Computed values

[RPBE on rescaled r2SCAN geometries] Pt (Fm-3m), cleavage through a sheet of interstitial H in the (111) plane, 3.72 H per nm² or 1 per 4 primitive cells of the plane, neutral cell, cut between atomic planes 2.27 Å apart (remark: not checked against measurements): Griffith work of fracture after relaxation (both fracture surfaces together) = 1.986 J/m^2
[PBEsol] perovskite-type SrTiO3 in which barium replaces 3 of the strontium atoms in 4 formula units, lowest arrangement found, (110) film at +2% biaxial strain, space group Pm, pseudocubic axes a ≤ b, single domain at 0 K and fixed strain (remark: the same calculation in r2SCAN+rVV10 missed its lab check; for one orientation of the dopants; the cell is polar, so this may be a frozen ferroelectric's response; omits the quantum motion that keeps real SrTiO3 non-polar): effective dielectric constant perpendicular to the film plane over a ±1 MV/cm field range = 61.4, electric-field-induced polarisation normal to the film plane at 1 MV/cm = 5.35 μC/cm2, electrostatic energy density stored at 1 MV/cm along the film normal = 2.73 J/cm³
[PBEsol + Boltzmann transport with a constant mean free path] ScAu2 (I4/mmm), r2SCAN structure (remark: the same calculation in r2SCAN missed its lab check; the mean Hall coefficient's sign depends on the scattering that is assumed): normal Hall coefficient at 295 K (low field along a, negative for n-type conduction) = -1.27 ×10⁻¹⁰ m³/C, RH (ordinary, B → 0, B ∥ c, T = 295 K, negative if electron-like) = 3.17 ×10⁻¹⁰ m³/C, directionally averaged low-field Hall coefficient R0 at T = 295 K = 0.208 ×10⁻¹⁰ m³/C
[one-shot HSE06 on r2SCAN+rVV10 orbitals and geometries] substrate-free HfO2 film 4 cation layers thick, cut parallel to the (110) plane of the tetragonal P42/nmc crystal, bare slab constrained to its own symmetry, lateral cell dimensions optimized, areas based on the original cut, indices in the 3.6 × 3.6 × 5.2 Å basis (remark: not checked against measurements; keeps its phase only while its symmetry is held; the k-mesh can miss a band edge): electron affinity from the bulk CBM, averaged over both surfaces = 2.81 eV
[PBEsol ΔSCF on r2SCAN geometries] diamond-cubic Ge (Fd-3m), complex of a lattice vacancy and a sulfur substitutional, at the measured lattice, charge -2, atom: Ge with 1 S at 2.41 Å and 3 Ge at 2.45 to 2.48 Å, 2.4 Å from the defect (remark: such values missed their lab check; one k-point can split like atoms by about 0.3 eV; less sure, as charge may have moved towards the hole): change in germanium 2p binding energy from its perfect-crystal value = 0.18 eV
[ωB97M(2)//PBE0-D3(BJ)] gas-phase reaction Al(N(CH3)2)(CH3)2 → Al(N(CH3)2)(CH3) + CH3 (remark: not checked against measurements): reaction enthalpy at 298 K = 354.4 kJ mol⁻¹
[optB88-vdW//rev-vdW-DF2] step in which adsorbed CH2CH(CH)O and adsorbed O react to give adsorbed CH2CH(C)O and adsorbed OH on Mo(111) (remark: not checked against measurements): reaction energy E_rxn, non-interacting separate adsorbates = -0.05 eV
[DD-RSH-CAM] β-Si3N4 (P6_3/m), tantalum interstitial (remark: a lower state may be missing; spin-orbit coupling matters here, and is left out; less sure for a partly filled d or f shell; this method missed its lab check): (0/−) CTL above the VBM = 6.00 eV, (0/−) CTL below the CBM = 0.88 eV
[r2SCAN+rVV10] a free-standing (011) film of 8 cation layers cut from polar orthorhombic (Pca21) ZrO2, polar axis c, with 1 × (O added as a peroxide) on each face per 38 Å² cell, faces named by its polarization as cut (remark: not checked against measurements): E_rel of the parent crystal (reference: bulk monoclinic P21/c) = 34.8 meV per cation
[r2SCAN + T-matrix and Boltzmann transport] AlSb (F-43m), arsenic replacing aluminum, with 1 × 10²⁰ cm⁻³ of charge-neutral defects (remark: this method missed its lab check): average rate of phonon scattering by defects at 0.5 THz from bond-stiffness changes alone = 0.31 ns⁻¹, average rate of phonon scattering by defects at 1 THz from bond-stiffness changes alone = 8.8 ns⁻¹, average rate of phonon scattering by defects at 1.5 THz from bond-stiffness changes alone = 150 ns⁻¹, average rate of phonon scattering by defects at 2 THz from bond-stiffness changes alone = 67 ns⁻¹, average rate of phonon scattering by defects at 3 THz from bond-stiffness changes alone = 43 ns⁻¹
[LAK on r2SCAN geometries] amorphous In-Ga-O with In:Ga = 1:1, In atom (bonded to 6 O; 3.83 Å from the defect) at interstitial H (charge -1; as H on metal; nearest metals In at 1.8 Å, Ga at 2.1 Å, In at 2.3 Å, Ga at 3.3 Å and In at 3.4 Å) (remark: such values missed their lab check, which had only other elements; a learned potential made the glass; usually not the lowest form at this charge): QCC C_Q for In-115 = -261 MHz
[LAK + Boltzmann transport with a constant relaxation time] orthorhombic CuS (Cmcm), r2SCAN structure, axes a < b < c (remark: the same calculation in r2SCAN missed its lab check on Hall coefficients for a constant mean free path; so anisotropic that a polycrystal's value can lie far from the mean): normal Hall coefficient at 295 K (low field along a, negative for n-type conduction) = 3.48 ×10⁻¹⁰ m³/C, ordinary Hall coefficient R0 at 295 K in a weak field parallel to b (negative for electron-like carriers) = 4.40 ×10⁻¹⁰ m³/C, RH (ordinary, B → 0, B ∥ c, T = 295 K, negative if electron-like) = 6.59 ×10⁻¹⁰ m³/C, directionally averaged low-field Hall coefficient R0 at T = 295 K = 4.82 ×10⁻¹⁰ m³/C
[r2SCAN] rhombohedral (R3m) InGaZnO4 in which 6.25% of the Zn is replaced by Be ([Be] = 7.7×10²⁰ cm⁻³), host crystal with unmixed Ga and Zn layers at its undoped r2SCAN lattice constants, regularly spaced neutral dopants, without spin-orbit effects (remark: not checked against measurements): number of itinerant carriers in the host bands per dopant = 0.00
[optB86b-vdW on r2SCAN geometries] WC (P-6m2), Ag migration by the vacancy mechanism, on C's site, paired with a vacancy of C (remark: not checked against measurements; the host rearranges differently round the pair and the lone vacancy): impurity–vacancy binding energy (positive if attractive) = 0.75 eV
[scalar-relativistic ωB97M-V] an isolated pair of neutral He and Cu atoms, lowest electronic state found, relative to the separate atoms (remark: not checked against measurements): interatomic potential energy U(r) at r = 2 Å = 0.277 eV, interatomic potential energy U(r) at r = 2.2 Å = 0.180 eV, interatomic potential energy U(r) at r = 2.4 Å = 0.115 eV, interatomic potential energy U(r) at r = 2.6 Å = 0.071 eV, interatomic potential energy U(r) at r = 2.8 Å = 0.043 eV
[PBE0-D3(BJ)//ωB97X-D3(BJ)] ligand-exchange pathway from GeCl4 + Si2H6 to GeHCl3 + SiH3SiH2Cl in the gas phase (remark: not checked against measurements): enthalpy of reaction at 298 K = -26.2 kJ mol⁻¹
[PBEsol ΔSCF on r2SCAN+rVV10 geometries] gaseous hydridodimethylaluminium (AlHMe2), Al atom (bonded to H and 2 C), isolated-molecule calculation (remark: its lab check passed, but lacked some of these elements): Al 2p3/2 CLS relative to Al coordinated to 3 Cl in an isolated AlCl3 molecule = -2.63 eV
[ωB97X-D3(BJ)] gas-phase proton-transfer reaction BBr3 + HI → BBr2I + HBr: singlet TS entropy relative to isolated reactants (T = 298 K, p = 1 bar) = -135.9 J/(mol K), zero-point vibrational energy contribution to the enthalpy of activation from separated reactants along the singlet path = -4.0 kJ mol⁻¹
[r2SCAN+rVV10//rev-vdW-DF2] formation of HCO* and OH* from HCOOH* on rhodium (111) precovered with CO at an areal density of 6.0 × 10¹⁴ cm⁻², simulation cell of 1.01 nm² in the surface plane (remark: not checked against measurements; the slab's lower magnetic state isn't used): reaction energy E_rxn, non-interacting separate adsorbates = -0.01 eV
[HSE06] oxygen-vacancy–fluorine complex near the interface of an amorphous HfO2 film on amorphous InGa3Zn2O8, within non-crystalline HfO2, 0.2 Å from interface no. 1 (remark: one site in one model): net spin moment of the cell at charge +1 = 0.00 μB, length of the shortest bond formed by the F atom, with Hf, charge state +1 = 2.182 Å, intrinsic atomic orbital (IAO) partial charge of F in charge state +1 = -0.51 e
[LAK on r2SCAN geometries] amorphous In-Zn-O with In:Zn = 1:5, O atom (bonded to 2 In and 2 Zn at 2.06 to 2.11 Å), pristine, quenched model 1 (remark: such values missed their lab check; a learned potential made the glass): ¹⁷O quadrupole coupling constant (C_Q) = -2.13 MHz
[r2SCAN+rVV10] PCl3 adsorbed on bare C54-TiSi2(001), coverage 0.64 per nm², reacted: split into P (on Si and Ti) and 3 × Cl (on Ti), 3 P-Cl bonds opened (remark: not checked against measurements; the thin slab distorts; the surface is metastable, as it has a lower form; other products may be lower): reactive adsorption energy from the gas (negative if exothermic) = -7.56 eV
[r2SCAN] interstitial Cd impurity in hydrogenated silicon carbonitride dielectric (amorphous SiCN:H, [H] = 39 at.%), charge state +1, averaged over the lowest-energy site in each cell (remark: the glass is a bond-switching model): Bader charge of Cd = 0.64 e, total spin moment of the cell = 1 μB
[PBEsol] Rh5Ga2As (Pbam), r2SCAN structure, axes c < a < b: a-axis ρ₀λ figure of merit in the constant-mean-free-path approximation = 19.1 ×10⁻¹⁶ Ω m², resistivity–mean free path product for transport along b, constant-λ approximation = 20.9 ×10⁻¹⁶ Ω m², ρλ along the c axis at constant λ = 14.2 ×10⁻¹⁶ Ω m², resistivity × mean free path (constant MFP, based on direction-averaged conductivity) = 17.6 ×10⁻¹⁶ Ω m²
[HSE06] Cr-for-Hf substitution in a freestanding 1T-phase HfS2 monolayer (remark: a carrier spreads over the cell; such sites, shapes and spins missed their lab check): d(Cr–S) to the nearest neighbour at q = 0 = 2.47 Å, Bader charge of Cr for the defect in charge state 0 = 1.43 e
[B2GP-PLYP-D3(BJ)//ωB97X-D3(BJ)] gaseous Ru(acac), name: (acetylacetonato)ruthenium (remark: not checked against measurements; not a one-electron transition, so may not be a spectrum's first strong band): VDE of the anion = 0.84 eV
[PBE0-D3(BJ)//ωB97X-D3(BJ)] pre-reaction complex of the gas-phase ligand exchange Zn(C2H5)2 + Al(CH3)3 → Zn(C2H5)(CH3) + Al(C2H5)(CH3)2, spin multiplicity 1 (remark: not checked against measurements): 298 K enthalpy referenced to the isolated reactants = -44.2 kJ mol⁻¹
[r2SCAN] amorphous In-Ga-O with In:Ga = 1:2, O atom (bonded to 2 In and 1 Ga; to 2 In and 2 Ga without the defect; 3.16 Å from the defect) at an O vacancy (charge 0; the missing O was bonded to 4 Ga; nearest metals Ga at 1.8 Å, Ga at 2.1 Å, Ga at 2.3 Å, Ga at 2.3 Å and Ga at 3.2 Å) (remark: such values missed their lab check; a learned potential made the glass): ¹⁷O quadrupole coupling constant (C_Q) = -1.94 MHz, electric field gradient asymmetry parameter = 0.52
[rev-vdW-DF2] SiH3 adsorbed on Ni-terminated δ-Ni2Si(100) (axes b < a < c), simulation cell of 1.05 nm² in the surface plane (remark: not checked against measurements): mean formation energy per adsorbate at 7.6 per nm², against SiH4(g) and H2(g) = -0.79 eV
[r2SCAN] chlorine incorporated in place of oxygen in an amorphous oxide of In, Ga and Zn in the atomic ratio 2:2:1, per-site values, averaged (remark: a learned potential made the glass; not checked against measurements; some of its traps are shallow in r2SCAN, and may ionise in a larger cell): (+/−) CTL below the CBM = -0.82 eV
[LAK on r2SCAN geometries] amorphous Ga-Zn oxide (Ga:Zn = 5:1), O atom (neighbours Ga at 1.86 Å (which has 4 O), Ga at 1.90 Å (4 O), Ga at 2.08 Å (5 O); 1.71 Å from the defect) at an O vacancy (charge +1; the missing O was bonded to 2 Ga and 1 Zn; nearest metals Ga at 1.7 Å, Ga at 2.5 Å, Zn at 2.8 Å, Ga at 3.4 Å and Ga at 3.6 Å) (remark: not checked against measurements; a learned potential made the glass; it may ionize in a larger cell; this form is never the stable one in HSE06): ¹⁷O a_iso = -134 MHz, smallest-magnitude principal value of the ¹⁷O hyperfine tensor = -125 MHz, principal ¹⁷O hyperfine coupling constant of intermediate magnitude = -126 MHz, largest-magnitude ¹⁷O A-tensor principal component = -151 MHz
[ωB97M-V/C-PCM//B3LYP-D4] Si–N bond cleavage in SiH(NH2)2–NHSiH3 (cluster model of H-rich nitride or polysilazane) by H3PO4 in aqueous solution, associative attack at 1 molar etchant, with 3 more water molecules included explicitly (remark: this method missed its lab check; probably overstates the barrier, as another protonated group would leave first; ωB97M-V's Si-N barriers are far below those from measured etch rates): ΔG‡ at 25 °C (maximum rise in G from the reactants or any prior minimum) = 29.9 kJ mol⁻¹, log₁₀(k_TST/s⁻¹) per bond (25 °C, [etchant] = 1 M) = 7.5